{"formula": "short-circuited Ru(0001)/wurtzite Al0.67Sc0.33N(0001)/Ru(0001) capacitor", "case": "8 cation planes thick, ordered alloy with zigzag chains of the rarer cation, hcp Ru strained to fit the film, abrupt single-domain model, with 1 N added for each outermost cation at its top interface, polarized away from the top interface, planes counted from the interface that the polarization points away from", "xc": "r²SCAN+rVV10", "remark": "not checked against measurements", "average cation charge from Bader analysis in cation layer 7 [e]": 2.23, "average cation charge from Bader analysis in cation layer 8 [e]": 2.13}
{"formula": "ferroelectric o-phase (Pca21) Hf0.5Zr0.5O2 (001) layer between two grounded W (110) contacts", "case": "8 cation planes thick, ordered alloy, bcc W strained to fit the film, abrupt single-domain model, polarization counted from cubic fluorite, polarized from bottom to top, with one added H atom in the top electrode, one per 79 Å², neutral cell, planes counted from the interface that the polarization points away from", "xc": "r²SCAN+rVV10", "remark": "not checked against measurements", "average cation charge from Bader analysis in cation layer 7 [e]": 2.66, "average cation charge from Bader analysis in cation layer 8 [e]": 2.29}
{"formula": "a shorted capacitor of wurtzite GaN (0001) between SrO-ended SrNbO3(001) electrodes", "case": "8 cation planes thick, cubic perovskite SrNbO3 strained to fit the film, abrupt single-domain model, planes counted from the interface that the polarization points away from", "xc": "r²SCAN+rVV10", "remark": "not checked against measurements; an electrode reconstructed", "average cation charge from Bader analysis in cation layer 7 [e]": 1.60, "average cation charge from Bader analysis in cation layer 8 [e]": 1.09}
{"formula": "Pt(111)/wz-Al0.67Sc0.33N(0001)/Pt(111) heterostructure under short-circuit conditions", "case": "8 cation planes thick, ordered alloy with zigzag chains of the rarer cation, fcc Pt strained to fit the film, abrupt single-domain model, with 1 N removed and 1 O added for each outermost cation at its top interface, polarized away from the top interface, planes counted from the interface that the polarization points away from", "xc": "r²SCAN+rVV10", "remark": "not checked against measurements", "average cation charge from Bader analysis in cation layer 7 [e]": 2.23, "average cation charge from Bader analysis in cation layer 8 [e]": 2.18}